Computed values

Ga<sub>4</sub>PAs<sub>3</sub> [Amm2] (+3% isotropic strain within the (001) plane) was studied in DFT-PBEsol, where its lowest q = 0 optical phonon frequency ν<sub>opt</sub> (minus sign if imaginary) equals 61.54 cm^-1.

Within MACE-MPA-0 (machine-learned potential), L12 FeCu<sub>3</sub> [Pm-3m] (remark: not the ground state) is found to have a lowest q = 0 optical phonon frequency ν<sub>opt</sub> (minus sign if imaginary) of 150.9 cm^-1.

Within PET-MAD-S 1.6 (machine-learned potential), InAl<sub>2</sub>BSb<sub>4</sub> [R3m] is found to have a lowest q = 0 optical phonon frequency ν<sub>opt</sub> (minus sign if imaginary) of 31.65 cm^-1.

Within SevenNet-l3i5 (machine-learned potential), wurtzite indium monoarsenide (-1.2% isotropic strain within the (11-20) plane) is found to have a lowest q = 0 optical phonon frequency ν<sub>opt</sub> (minus sign if imaginary) of 47.88 cm^-1.

Within PBE+D3(BJ), CuAu-I ordered InGaAs<sub>2</sub> [P-4m2] (+3% axial strain in the [110] direction) is found to have a lowest q = 0 optical phonon frequency ν<sub>opt</sub> (minus sign if imaginary) of 54.83 cm^-1.

CuAl<sub>5</sub> [Amm2] was studied in EAM (force field) (remark: doubtful: it relaxed to a cell whose proportions differ from the given one's by over 8%), where its lowest q = 0 optical phonon frequency ν<sub>opt</sub> (minus sign if imaginary) equals 91.05 cm^-1.

Within DFT-r2SCAN, Ba<sub>2</sub>PbTiO<sub>6</sub> [Fm-3m] is found to have a lowest q = 0 optical phonon frequency ν<sub>opt</sub> (minus sign if imaginary) of 62.81 cm^-1.

Within DFT-PBE, BaSnS<sub>2</sub> [R-3m] is found to have a lowest q = 0 optical phonon frequency ν<sub>opt</sub> (minus sign if imaginary) of 37.83 cm^-1.

chalcopyrite CdGeAs2 [I-42d] was studied in MACE-MPA-0 (machine-learned potential), where its lowest q = 0 optical phonon frequency ν<sub>opt</sub> (minus sign if imaginary) equals 38.37 cm^-1.

tetragonal rutile tin(IV) oxide (-3% axial strain in the [001] direction) was studied in DFT-PBEsol, where its lowest q = 0 optical phonon frequency ν<sub>opt</sub> (minus sign if imaginary) equals 95.24 cm^-1.

Within Stillinger-Weber (force field), CdHgZnTe3 [Imm2] is found to have a lowest q = 0 optical phonon frequency ν<sub>opt</sub> (minus sign if imaginary) of 48.48 cm^-1.

HfZrN<sub>2</sub> [P-6m2] (+3.6% axial strain in the [0001] direction) was studied in DFT-PBE, where its lowest q = 0 optical phonon frequency ν<sub>opt</sub> (minus sign if imaginary) equals 145.0 cm^-1.

2H-WSSe was studied in PBE+D3(BJ), where its lowest q = 0 optical phonon frequency ν<sub>opt</sub> (minus sign if imaginary) equals 28.04 cm^-1.

R8 elemental silicon [R-3] (-1% isotropic strain within the (0001) plane) was studied in DFT-PBE, where its lowest q = 0 optical phonon frequency ν<sub>opt</sub> (minus sign if imaginary) equals 124.5 cm^-1.

Within SevenNet-l3i5 (machine-learned potential), Lu<sub>2</sub>SiGe [Pmn2<sub>1</sub>] is found to have a lowest q = 0 optical phonon frequency ν<sub>opt</sub> (minus sign if imaginary) of 67.85 cm^-1.

YAgSn [P-62m] was studied in PET-OMAD-S (machine-learned potential), where its lowest q = 0 optical phonon frequency ν<sub>opt</sub> (minus sign if imaginary) equals 61.09 cm^-1.

natisite-type lithium titanosilicate was studied in DFT-PBEsol, where its lowest q = 0 optical phonon frequency ν<sub>opt</sub> (minus sign if imaginary) equals -34.49 cm^-1, its average high-frequency dielectric constant equals 3.596, its mean long-wavelength refractive index equals 1.896 and its birefringence Δn (n<sub>e</sub> − n<sub>o</sub>) equals -0.062.

β-lithium aluminide (-1.5% isotropic strain within the (001) plane) was studied in SevenNet-l3i5 (machine-learned potential), where its lowest q = 0 optical phonon frequency ν<sub>opt</sub> (minus sign if imaginary) equals 225.9 cm^-1.

hcp elemental ruthenium [P6<sub>3</sub>/mmc] (+2.25% (0001) biaxial strain, out-of-plane dimension fixed) was studied in DFT-r2SCAN, where its lowest q = 0 optical phonon frequency ν<sub>opt</sub> (minus sign if imaginary) equals 183.9 cm^-1.

Within SevenNet-0 (machine-learned potential), HfSiC<sub>2</sub> [P6<sub>3</sub>mc] is found to have a lowest q = 0 optical phonon frequency ν<sub>opt</sub> (minus sign if imaginary) of 53.35 cm^-1.

Within MACE-MPA-0 (machine-learned potential), HgZn2O3 [P3m1] is found to have a lowest q = 0 optical phonon frequency ν<sub>opt</sub> (minus sign if imaginary) of 24.88 cm^-1.

Li<sub>6</sub>SiTe [Pmmm] was studied in PET-MAD-S 1.6 (machine-learned potential), where its lowest q = 0 optical phonon frequency ν<sub>opt</sub> (minus sign if imaginary) equals -74.86 cm^-1.

GaAl<sub>2</sub>As<sub>3</sub> [P3m1] (+2.4% (0001) biaxial strain, out-of-plane dimension fixed) was studied in DFT-r2SCAN, where its lowest q = 0 optical phonon frequency ν<sub>opt</sub> (minus sign if imaginary) equals 65.73 cm^-1.

Experimentally, unstrained HfS2 (CdI2 type, P-3m1) has an electronic permittivity of 6.2 (in the basal plane, 298 K, infrared reflectance). Experimentally, unstrained HfS2 (P-3m1) has a refractive index of 2.49. Within PBE+D3(BJ), 1T-hafnium(IV) sulfide (-0.5% isotropic strain within the (0001) plane) is found to have a lowest q = 0 optical phonon frequency ν<sub>opt</sub> (minus sign if imaginary) of 153.0 cm^-1, an average high-frequency dielectric constant of 9.198 and a mean long-wavelength refractive index of 3.033.